indium gallium aluminum arsenide In$_4$Ga$_3$AlAs$_8$ [#6], neutral In-site vacancy (VIn) (site 3 of 4), 32-atom simulation cell / r²SCAN / mean outward shift of the defect site's first shell of neighbours -0.237 Å / largest shift of a host atom 0.415 Å
TiNi$_2$Al$_5$ intermetallic [#139], neutral He in an interstitial position (He$_{i}$), supercell size: 32 atoms, reference: pure elements / r²SCAN / formation energy 5.17 eV
magnesium cadmium zinc telluride MgCd$_3$ZnTe$_5$ [#8], neutral Te-site vacancy (VTe) (next to 3 Cd and 1 Mg), supercell size: 30 atoms, reference: pure elements / r²SCAN (remark: doubtful) / formation energy 3.01 eV
zirconium titanium selenide ZrTi$_4$Se$_{10}$ [#164], neutral Ti-site vacancy (VTi) (site 1 of 2), supercell size: 45 atoms, reference: pure elements / rVV10 / formation energy 5.48 eV
titanium niobium germanide TiNbGe [#189], neutral Ge-site vacancy (VGe) (9-fold site), supercell size: 27 atoms, reference: pure elements / HSE06 (remark: doubtful: it includes the strain energy of another functional's geometry) / formation energy 3.36 eV
PdNi4 [I4/m], (110) surface, 4.0 Å film / GGA-PBEsol / net magnetic moment 0.69 μB per atom
radium gold oxide Ra$_2$AuO$_3$ [#71], (001)-oriented surface, 13.4 Å thick / GGA-PBEsol / density of states within about 0.2 eV of the Fermi level 0.070 states/eV per atom
Mg$_5$STe$_4$ [#44] / DD-PBE0 / calculated band gap 3.10 eV
Ta$_4$In intermetallic [#87], (001)-oriented surface, 6.9 Å thick / WC / density of states within about 0.2 eV of the Fermi level 0.921 states/eV per atom
hexagonal Sb2Te [P-3m1], P substituting for Sb (site 2 of 3), 1 in 24 / HSE06 / density of states within about 0.4 eV of the Fermi level 0.100 states/eV per atom
Te5S [P1] / LDA (remark: doubtful: the cell and its end members may not have kept one structure) / energy of mixing from S and Te in the P3221 structure 38.41 meV/atom
lithium lutetium telluride LiLuTe$_2$ [#166] / GGA-PBEsol / formation energy -1.24 eV per atom
uranium iron silicide UFeSi [#62], neutral Fe antisite on the Si site (FeSi), 24-atom simulation cell / GGA-PBEsol / density of states within about 0.4 eV of the Fermi level 1.498 states/eV per atom / spin polarisation near the Fermi level 6.05 % / net spin moment of the cell 2.32 μB / largest spin moment on one atom 0.639 μB
Fe$_4$Co$_3$PtNi$_2$ intermetallic [#38] / MACE-MPA-0 (machine-learned potential) / volume 11.9 Å³ per atom
Y$_3$GeTe$_2$ [#12], (010)-oriented surface, 6.3 Å thick / GGA-PBEsol / density of states within about 0.2 eV of the Fermi level 0.611 states/eV per atom
rhodium copper germanide Rh$_2$CuGe [#225], neutral Cu antisite on the Ge site (CuGe), supercell size: 32 atoms, reference: pure elements / TPSS (remark: doubtful: it includes the strain energy of another functional's geometry) / formation energy 1.80 eV
V12CuGe3 [Pmmm], neutral V vacancy (site 1 of 5), 32-atom cell, from the pure elements / PET-OMat-S (machine-learned potential) / formation energy 2.12 eV
YScCu [P31m], neutral Cu vacancy (3-fold site), 27-atom cell / r²SCAN / density of states within about 0.4 eV of the Fermi level 0.816 states/eV per atom
Ca3Ga2Ge2 [Immm], (010) surface, 11.1 Å film / PET-OMat-S (machine-learned potential) / surface energy 0.76 J/m²
La8SiGe5 [I-4], As substituting for Ge (site 2 of 2), 1 in 10 / GGA-PBEsol / density of states within about 0.4 eV of the Fermi level 0.647 states/eV per atom
Rh5Pt2 [I4/mmm], (101) surface, 8.0 Å film / r²SCAN / calculated band gap 0.00 eV
thorium osmium silicide ThOsSi$_3$ [#107], (100)-oriented surface, 10.5 Å thick / r²SCAN / work function 4.13 eV
CaInO$_2$Cl [#12], neutral In-site vacancy (VIn), supercell size: 30 atoms, reference: pure elements / r2SCAN+rVV10 / formation energy 9.02 eV
lanthanum bismuth telluride LaBiTe [#62], (100)-oriented surface, 8.0 Å thick / MS1 (remark: doubtful: it includes the strain energy of another functional's geometry) / surface energy 0.95 J/m²